Simulation summary

Compound, Space group, Case, Method, Remark, Result
Hf2ZrTiO8, C222, biaxially strained by +3.6% in the (001) plane, r2SCAN+D3(BJ), -, "energy relative to the unstrained cell 20.53 meV/atom; mean in-plane stress, positive in tension 6.816 GPa"
Li2TaNbO6, R3, "+2.25% biaxial strain in the (10-10) plane, other dimensions held", PBEsol, -, "energy relative to the unstrained cell 5.519 meV/atom; mean in-plane stress, positive in tension 3.841 GPa"
Ge3Si5C4, Pm, biaxially strained by -1.6% in the (100) plane, PBE, doubtful, energy relative to the unstrained cell 4.039 meV/atom
Ge7Si, P3m1, biaxially strained by +0.5% in the (0001) plane, GFN1-xTB (tight binding), -, "energy relative to the unstrained cell 0.529 meV/atom; mean in-plane stress, positive in tension 0.702 GPa"